First-principles data

In-Ga-Zn oxide (amorphous, 2:3:1 metal atomic ratio), O atom (bonded to 2 In and 1 Ga; 3.91 Å from the defect) at an O vacancy holding two H (charge +2; as one H on metal and a hydroxyl; the missing O was bonded to 2 In and 2 Ga; nearest metals Ga at 1.9 Å, Ga at 2.4 Å, In at 2.5 Å, In at 3.0 Å and In at 3.4 Å); HSE06 on r2SCAN geometries (remark: such values missed their lab check; a learned potential made the glass); ¹⁷O C_Q: 4.51 MHz